Calculated properties

With HSE06-D3(BJ)//r2SCAN+rVV10, we obtain for the etch reaction CaO(s) + 2 Htfac(g) → Ca(tfac)2(g) + H2O(g) (tfac = trifluoroacetylacetonate) of CaO in its bulk form (Fm-3m) (remark: only r2SCAN+rVV10 has a lab check's verdict) an overall energy of reaction per atom etched of 0.20 eV.

With HSE06 (partly with r2SCAN force constants) + T-matrix and Boltzmann transport, we obtain for K at the Zn position in wurtzite ZnO (-1 charge state, 1 × 10²⁰ defects per cm³, excluding scattering by free carriers, isotropic average) (remark: the same calculation in r2SCAN missed its lab check on dopants that give free carriers; the defect's scattering is probably a little low) a lattice thermal conductivity suppression (1 − κL/κL,0) at 300 K of 36 % and a thermal resistivity increment ΔW (300 K) of 10 m K/kW.

With r²SCAN, we obtain for an In atom (with a share of the trapped electrons; neighbours O at 2.17, 2.22, 2.22, 2.25 and 2.64 Å; nearest metal In at 2.83 Å; 5.46 Å from the defect) at interstitial H (charge -1; as a hydroxyl; nearest metals Zn at 2.4 Å, In at 2.6 Å, In at 2.7 Å, Zn at 2.8 Å and In at 2.9 Å) in amorphous InZnO_x (In/Zn = 2/1) (remark: not checked against measurements; a learned potential made the glass; it may ionize in a larger cell; metals trap two of the electrons, and in HSE06 such forms are almost never as stable as charge +1; includes a lasting rearrangement of the glass; without the cell's charged background, about 0.2 eV higher per unit of positive charge; with the core hole its sign may differ) an initial-state In 1s binding energy relative to the average for indium in the defect-free film of 0.24 eV and an initial-state ΔBE(In 1s) vs. the same atom without the defect of -0.12 eV.

Calculations on the Al PKA in hexagonal aluminum nitride (P63mc) (wurtzite, coordinated by 4 N, 192-atom supercell at 0 K, recoil direction about 3° from [000-1] and 69° from the direction to a bonded neighbor, impact parameter 0.2 Å with the N atom 3.1 Å ahead) with r2SCAN molecular dynamics (remark: not checked against measurements) yield a displacement threshold Td for residual damage of any type of 102 eV and a minimum recoil energy to create a vacancy–interstitial pair of either the recoiling atom or another atom of 102 eV.

With HSE, we obtain for a nearest-neighbor Nb_Sn–Ga_Sn pair in rutile tin dioxide (charge +1, spin 1/2, about Cs symmetry, nucleus: O with 1 Ga at 1.96 Å and 2 Sn at 2.09 to 2.10 Å, 2.78 Å from the atom with the most spin, mean of 2 alike) a site-projected net spin of p character (PAW sphere) of 0.023 electrons.

Calculations on cleavage of the Si–C bond in Si(OH)3-CH3, a molecular model of low-k organosilicate glass, by the OH⁻ ion in water (6 extra explicit H2O, [etchant] = 1 M, associative pathway) with PBE0-D3(BJ)/SMD//B3LYP-D4 (remark: this method missed its lab check) yield a ΔG(separated reactants → reactant complex) at 25 °C of -14.7 kJ/mol, a ΔG_TS1 referenced to the separate reactants (Si–O bond making and H transfer, T = 25 °C) of 58.8 kJ/mol, a G(adduct intermediate) − G(separated reactants) at 25 °C of 37.0 kJ/mol, a ΔG(isolated reactants → transition state 2) for Si–C cleavage accompanied by H transfer at 25 °C of 128.7 kJ/mol and a ΔG of the product complex vs. separated reactants (25 °C) of -96.6 kJ/mol.

Calculations on SiF3-SiH3 + HF2⁻ + NH4⁺ (aqueous Si–Si cleavage, Si cluster model) (microsolvated by 3 additional H2O, c(preassociated etchant) = 1 mol/L, competing associative path, not the lowest path found) with LC-ωPBE-D3(BJ)/SMD//B3LYP-D4 (remark: this method missed its lab check) yield a Gibbs free energy barrier at 25 °C (largest rise from the reactants or any preceding minimum) of 80.8 kJ/mol.

Calculations on a Co atom (bonded to 5 C and Co) of intact adsorbed dicobalt hexacarbonyl tert-butylacetylene on clean NiSi(010) surface (indexed in Pnma with b as the shortest axis) (0.44 nm⁻² coverage) with PBEsol ΔSCF on r2SCAN+rVV10 geometries (remark: not checked against measurements; the thin slab distorts; the surface is metastable, as it has a lower form; partly dissociated, with a bond stretched by over 18%; a bond of the surface opens; less sure for a transition metal in a compound) yield a core-level Co 2p3/2 binding-energy shift (relative to Co bonded to 5 C and Co in gaseous CCTBA, after adding the adsorbate-free surface's work function) of -2.73 eV.